DFT results

Calculations on an O vacancy (charge +1; the missing O was bonded to 1 In, 1 Ga and 1 Zn; nearest metals In at 1.8 Å, Zn at 2.0 Å, Ga at 2.8 Å, In at 3.6 Å and Zn at 4.0 Å) in low-density non-crystalline InGaZnO4 (mass density 4.75 g/cm³) with HSE06 (remark: not checked against measurements; a learned potential made the glass) yield an energy measured from the midpoint of the two neighbouring charge states' energies (never thermodynamically stable if positive) of 0.53 eV.